[TM] Pt4Te4SSe3 (space group Cm): density of states within about 0.4 eV of the Fermi level = 0.346 states/eV per atom
[HSE06] IrRhPt4Al6 (space group I4/mmm): density of states within about 0.4 eV of the Fermi level = 0.239 states/eV per atom, shear modulus (Hill average) = 71.05 GPa, Young's modulus (Hill average) = 189.1 GPa, elastic constant C11 = 292.2 GPa, elastic constant C12 = 130.2 GPa, elastic constant C13 = 160.3 GPa
[HSE06] YGa (space group Cmcm): density of states within about 0.4 eV of the Fermi level = 0.564 states/eV per atom
[WC] LuSc5N6 (space group P-3m1): density of states within about 0.4 eV of the Fermi level = 0.043 states/eV per atom
[PBEsol] Ta2NbC2N (space group Cm): density of states within about 0.4 eV of the Fermi level = 0.594 states/eV per atom, shear modulus (Hill average) = 180.2 GPa, Young's modulus (Hill average) = 454.4 GPa, highest zone-centre vibration of the computed cell = 616.5 cm⁻¹, energy of mixing from Ta2NbN3 and Ta2NbC3 in the Amm2 structure = -23.80 meV/atom, Poisson's ratio (Hill average) = 0.261
[BEEF-vdW] Sc2ZrPt3 (space group Immm): density of states within about 0.4 eV of the Fermi level = 0.552 states/eV per atom
[optB88-vdW] RhCuAg3 (space group Cm): density of states within about 0.4 eV of the Fermi level = 0.647 states/eV per atom, energy of mixing from RhCu4 and RhAg4 in the I4/m structure = 56.10 meV/atom
[r2SCAN] BaGeP2S8 (space group C2/m): density of states within about 0.4 eV of the Fermi level = 0.144 states/eV per atom
[PBEsol] BaCa3Zn4Ge4 (space group C2/m), -0.8% uniaxial strain along [001]: density of states within about 0.4 eV of the Fermi level = 0.258 states/eV per atom, energy relative to the unstrained cell = 0.533 meV/atom, uniaxial stress, positive in tension = -0.999 GPa
[r²SCAN+D3(BJ)] CaCdRuZn3 (space group R3m): density of states within about 0.4 eV of the Fermi level = 0.347 states/eV per atom
[PBEsol] HfSi5Mo2Ru4 (space group I4/mmm): density of states within about 0.4 eV of the Fermi level = 0.506 states/eV per atom, shear modulus (Hill average) = 97.58 GPa, Young's modulus (Hill average) = 259.1 GPa, elastic constant C11 = 376.8 GPa, elastic constant C12 = 193.3 GPa, elastic constant C13 = 181.3 GPa
[r2SCAN] CoPt2Cu (space group C2/m): density of states within about 0.4 eV of the Fermi level = 0.715 states/eV per atom, spin polarisation near the Fermi level = -53.12 %, largest spin moment on one atom = 2.089 μB
[LDA] RuPd2Al3 (space group P4/mmm): density of states within about 0.4 eV of the Fermi level = 0.298 states/eV per atom
[BEEF-vdW] Nb3SnS7Se (space group P3m1): density of states within about 0.4 eV of the Fermi level = 0.591 states/eV per atom
[HSE06] LiIrNiGa (space group Imm2): density of states within about 0.4 eV of the Fermi level = 0.258 states/eV per atom
[rMS-RPBEl] hcp Ag (space group P63/mmc): density of states within about 0.4 eV of the Fermi level = 0.276 states/eV per atom
[LDA] Ba2SrCu6Al3 (space group C2/m) (remark: doubtful: the k-mesh, or the interpolation on it, may be too coarse): density of states within about 0.4 eV of the Fermi level = 0.588 states/eV per atom
[optB88-vdW] ReWCr10 (space group C2/m) (remark: doubtful: the run may have ended in a false, metastable or unconverged electronic or spin state): density of states within about 0.4 eV of the Fermi level = 1.041 states/eV per atom, largest spin moment on one atom = 0.000 μB
[HSE06] V2MoTi (space group Immm): density of states within about 0.4 eV of the Fermi level = 1.286 states/eV per atom
[LDA] Ta4ZrVN6 (space group P-6): density of states within about 0.4 eV of the Fermi level = 0.164 states/eV per atom
[LDA (VWN)] Nb2Ir3Pt3 (space group Fmmm): density of states within about 0.4 eV of the Fermi level = 0.605 states/eV per atom
[WC] HfZr4MoN6 (space group P3m1): density of states within about 0.4 eV of the Fermi level = 0.403 states/eV per atom
[SCAN] HfInN2 (space group P4/mmm): density of states within about 0.4 eV of the Fermi level = 0.269 states/eV per atom
[HISS] Hf3ZrTi2Au3Cu3 (space group Cmm2), -1.2% uniaxial strain along [001]: density of states within about 0.4 eV of the Fermi level = 0.395 states/eV per atom, energy relative to the unstrained cell = 1.150 meV/atom, uniaxial stress, positive in tension = -1.782 GPa
[HSE06] Ca3GaO (space group Pm-3m): density of states within about 0.4 eV of the Fermi level = 0.461 states/eV per atom, highest zone-centre vibration of the computed cell = 346.5 cm⁻¹
[rev-vdW-DF2] LaCr2Ge2C (space group P4/mmm): density of states within about 0.4 eV of the Fermi level = 0.700 states/eV per atom, spin polarisation near the Fermi level = 4.49 %, largest spin moment on one atom = 1.382 μB
[TM] Sn4Te4SSe3 (space group Cm): density of states within about 0.4 eV of the Fermi level = 0.500 states/eV per atom
[rev-vdW-DF2] ScCo2Cd (space group C2/m): density of states within about 0.4 eV of the Fermi level = 1.159 states/eV per atom, spin polarisation near the Fermi level = -47.00 %, largest spin moment on one atom = 0.470 μB
[HISS] NbMoW10 (space group P-1): density of states within about 0.4 eV of the Fermi level = 0.278 states/eV per atom
[optB88-vdW] InGa2N2Sb (space group Imm2): density of states within about 0.4 eV of the Fermi level = 0.199 states/eV per atom
[LDA] Zr3Te4Se2 (space group Cm): density of states within about 0.4 eV of the Fermi level = 0.298 states/eV per atom
[r2SCAN] YRuCoB2 (space group I-4m2): density of states within about 0.4 eV of the Fermi level = 0.370 states/eV per atom, highest zone-centre vibration of the computed cell = 726.2 cm⁻¹